- In3TeSeS (P3m1), (11-20)-oriented surface, d_slab = 6.2 Å: GGA-PBEsol nearest-neighbor distance averaged over all atoms 2.720 Å, distance between the top and bottom atomic planes of the slab 4.611 Å, shortest nearest-neighbor distance 2.610 Å
- HfTa2Ge6 (C222), (001)-oriented surface, d_slab = 20.5 Å: r²SCAN nearest-neighbor distance averaged over all atoms 2.670 Å, distance between the top and bottom atomic planes of the slab 18.54 Å, shortest nearest-neighbor distance 2.580 Å
- BiSbSe3 (R3m), sheet, 3 layers: PBE+D3(BJ) nearest-neighbor distance averaged over all atoms 2.861 Å, distance between the outermost atomic planes 25.87 Å, mean interlayer distance 9.464 Å
- rhombohedral WS2, two-dimensional crystal, 1L nanosheet: rev-vdW-DF2 nearest-neighbor distance averaged over all atoms 2.415 Å, distance between the outermost atomic planes 3.154 Å, cell length a 3.168 Å
- tetragonal WSi2, (001)-oriented surface, d_slab = 15.6 Å: GGA-PBEsol nearest-neighbor distance averaged over all atoms 2.567 Å, distance between the top and bottom atomic planes of the slab 14.20 Å, shortest nearest-neighbor distance 2.531 Å
- Hf2N2S (P63/mmc), (11-20)-oriented surface, d_slab = 7.1 Å: GGA-PBEsol nearest-neighbor distance averaged over all atoms 2.157 Å, distance between the top and bottom atomic planes of the slab 7.367 Å, shortest nearest-neighbor distance 2.029 Å
- TiCuAl2 (Pmn21), (100)-oriented surface, d_slab = 8.2 Å: GGA-PBEsol nearest-neighbor distance averaged over all atoms 2.579 Å, distance between the top and bottom atomic planes of the slab 6.459 Å, shortest nearest-neighbor distance 2.524 Å
- CoAgAs4 (R-3m), (11-20) surface, 6.3 Å film: GGA-PBE nearest-neighbor distance averaged over all atoms 2.416 Å, distance between the top and bottom atomic planes of the slab 4.473 Å, shortest nearest-neighbor distance 2.303 Å
- Ga5As4Sb (R3m), (11-20)-oriented surface, d_slab = 8.3 Å: GGA-PBE nearest-neighbor distance averaged over all atoms 2.495 Å, distance between the top and bottom atomic planes of the slab 7.361 Å, shortest nearest-neighbor distance 2.457 Å
- PtPdSe2S2 (P21/c), (010) surface, 5.6 Å film: LDA nearest-neighbor distance averaged over all atoms 2.263 Å, distance between the top and bottom atomic planes of the slab 3.985 Å, shortest nearest-neighbor distance 2.142 Å
- ThCo2Si2 (I4/mmm), (100)-oriented surface, d_slab = 4.0 Å: GGA-PBEsol nearest-neighbor distance averaged over all atoms 2.272 Å, distance between the top and bottom atomic planes of the slab 2.650 Å, shortest nearest-neighbor distance 2.230 Å
- Pt2GeSi (Pmc21), (010)-oriented surface, d_slab = 6.1 Å: GGA-PBE nearest-neighbor distance averaged over all atoms 2.387 Å, distance between the top and bottom atomic planes of the slab 4.515 Å, shortest nearest-neighbor distance 2.330 Å